Calculated properties

When tetragonal Mg2AuAlTe4 (space group I-42m) is calculated with r2SCAN, the computed band gap Eg is 1.66 eV.